| compound | case | functional | result |
|---|---|---|---|
| zinc blende GaN with Li on 2.08% of the cation sites and Ti on 4.17% of the cation sites | stress-free, one quasi-random Ga45Ti2LiN48 cell | r²SCAN+rVV10 | average Bader charge per Ga atom 1.65 e; average Bader charge per Li atom 0.87 e; average Bader charge per Ti atom 2.04 e; average Bader charge per N atom -1.65 e |
| Pca2₁ Hf0.5Zr0.5O2 with Ga on 3.12% and P on 3.12% of the cation sites | zero stress, one Hf15Zr15GaPO64 special quasirandom structure (SQS) | r²SCAN+rVV10 | average Bader charge per Ga atom 2.00 e; average Bader charge per Hf atom 2.73 e; average Bader charge per Zr atom 2.69 e; average Bader charge per P atom 3.84 e; average Bader charge per O atom -1.36 e |
| lithium and phosphorus co-doped GaN, rocksalt phase, at 8.33% and 8.33% of the cation sites, respectively | zero stress, one Ga40Li4P4N48 special quasirandom structure (SQS) | r²SCAN+rVV10 | average Bader charge per Ga atom 1.73 e; average Bader charge per P atom 3.31 e; average Bader charge per Li atom 0.89 e; average Bader charge per N atom -1.79 e |
| zinc blende GaN with Zn on 12.5% of the cation sites and Sn on 12.5% of the cation sites | stress-free, one quasi-random Ga36Zn6Sn6N48 cell | r²SCAN+rVV10 | average Bader charge per Ga atom 1.65 e; average Bader charge per Sn atom 2.01 e; average Bader charge per Zn atom 1.10 e; average Bader charge per N atom -1.63 e |